Formula; Symmetry; Theory; Result
La₂Ni₅Cu₅; Pmmm, No. 47; DFT-r2SCAN; "R(450 nm) 57 %; R(550 nm) 61 %; R(633 nm) 63 %; R(650 nm) 64 %"
CaLaCu2O5; P4/mmm; DFT-r2SCAN; formation energy from the elements -2.10 eV/atom
KCaI₂Br; P2₁/m, No. 11; r²SCAN+rVV10; "K 3p orbital occupancy per atom 6.0; K 3p-band center vs. VBM (occupied states) -12.35 eV; I 5p orbital occupancy per atom 5.7; I 5p-band center vs. VBM (occupied states) -1.24 eV; Br 4p orbital occupancy per atom 5.8; Br 4p-band center vs. VBM (occupied states) -1.12 eV"
Pb₂MnSnCl₈; P2/m, No. 10; DFT-HSE06; "computed minimum direct band gap 3.78 eV; computed band gap in the presence of spin-orbit coupling 3.24 eV"
HfTi₅In₂; I4/mmm, No. 139; DFT-r2SCAN; "magnitude of CQ(In) 152 MHz; highest-frequency In NQR line 25.4 MHz"
HgGa4Sb4Se; R3m; r²SCAN+rVV10; "avg. Bader charge (Hg) 0.25 e; avg. Bader charge (Ga) 0.42 e; avg. Bader charge (Sb) -0.33 e; avg. Bader charge (Se) -0.60 e"
V₃Rh₂Pt; Imma, No. 74; DFT-r2SCAN; ΘCW -255 K
Rb₃Tl₃SnO₈; R-3m, No. 166; DFT-HSE06; "computed minimum direct band gap 2.38 eV; computed band gap in the presence of spin-orbit coupling 2.26 eV; computed Eg^dir (with SOC) 2.38 eV"